Q: What does derived from Berry phases for the Born charges (r2SCAN+U) give for Zn3ScMo2O8 in P-1?
A: The largest principal value of Z*(Mo) is 5.70 e.